Simulation summary

Q: What does r2SCAN+rVV10 give for Cs6Au2OBr2 (space group No. 12)?
A: The magnitude of e²qQ/h at the Br site is 9.32 MHz and the Br NQR frequency ν_NQR (highest line) is 4.75 MHz.

Task: estimate the DFT (r2SCAN) result for Zr2Ir5Al (space group No. 55).
Answer: magnitude of e²qQ/h at the Al site 6.29 MHz and Al NQR frequency ν_NQR (highest line) 1.77 MHz

Task: estimate the DFT (r2SCAN) result for Sr2LaZn6 (space group P6/mmm).
Answer: magnitude of e²qQ/h at the La site 46.2 MHz, La NQR frequency ν_NQR (highest line) 9.90 MHz, Vzz(Zn) 7.25 ×10²¹ V/m², asymmetry parameter of the electric field gradient at Zn 0.22, magnitude of e²qQ/h at the Zn site 21.4 MHz and Zn NQR frequency ν_NQR (highest line) 6.36 MHz

Task: estimate the DFT (r2SCAN) result for CaAu2ZnAl2 (space group P-3m1).
Answer: magnitude of e²qQ/h at the Zn site 3.88 MHz, Zn NQR frequency ν_NQR (highest line) 1.16 MHz, Vzz(Al) 2.17 ×10²¹ V/m², asymmetry parameter of the electric field gradient at Al 0.00, magnitude of e²qQ/h at the Al site 7.69 MHz and Al NQR frequency ν_NQR (highest line) 2.31 MHz

Task: estimate the r2SCAN+rVV10 result for BaCa2MgTe4 (space group Cmcm).
Answer: magnitude of e²qQ/h at the Ca site 0.937 MHz, Ca NQR frequency ν_NQR (highest line) 0.200 MHz, Vzz(Mg) 0.158 ×10²¹ V/m², asymmetry parameter of the electric field gradient at Mg 0.14, magnitude of e²qQ/h at the Mg site 0.758 MHz and Mg NQR frequency ν_NQR (highest line) 0.227 MHz

Task: estimate the DFT (r2SCAN) result for CaNi2Al3 (space group P6/mmm).
Answer: magnitude of e²qQ/h at the Ni site 8.55 MHz, Ni NQR frequency ν_NQR (highest line) 4.28 MHz, Vzz(Al) 2.47 ×10²¹ V/m², asymmetry parameter of the electric field gradient at Al 0.83, magnitude of e²qQ/h at the Al site 8.74 MHz and Al NQR frequency ν_NQR (highest line) 2.38 MHz

Task: estimate the r2SCAN+rVV10 result for MgHgBr2 (space group No. 166).
Answer: magnitude of e²qQ/h at the Br site 5.39 MHz and Br NQR frequency ν_NQR (highest line) 2.70 MHz

Q: What does DFT (r2SCAN) give for Er4Ni2InGe4 (space group No. 12)?
A: The magnitude of e²qQ/h at the In site is 141 MHz and the In NQR frequency ν_NQR (highest line) is 23.1 MHz.

Q: What does DFT (r2SCAN) give for Rb3NaZn2F9 (space group No. 164)?
A: The magnitude of e²qQ/h at the Zn site is 2.57 MHz and the Zn NQR frequency ν_NQR (highest line) is 0.770 MHz.

Q: What does r2SCAN+rVV10 give for BaPdSb (space group No. 194)?
A: The magnitude of e²qQ/h at the Pd site is 61.6 MHz, the Pd NQR frequency ν_NQR (highest line) is 18.5 MHz, the Vzz(Sb) is -18.6 ×10²¹ V/m², the asymmetry parameter of the electric field gradient at Sb is 0.00, the magnitude of e²qQ/h at the Sb site is 244 MHz and the Sb NQR frequency ν_NQR (highest line) is 73.3 MHz.

Task: estimate the DFT (r2SCAN) result for Na2BiF6 (space group P42/mnm).
Answer: magnitude of e²qQ/h at the Bi site 101 MHz and Bi NQR frequency ν_NQR (highest line) 15.7 MHz

Q: What does DFT (r2SCAN) give for Ba2CuZn6Ga (space group R-3m)?
A: The magnitude of e²qQ/h at the Cu site is 3.38 MHz, the Cu NQR frequency ν_NQR (highest line) is 1.69 MHz, the Vzz(Zn) is -5.19 ×10²¹ V/m², the asymmetry parameter of the electric field gradient at Zn is 0.13, the magnitude of e²qQ/h at the Zn site is 15.3 MHz and the Zn NQR frequency ν_NQR (highest line) is 4.58 MHz.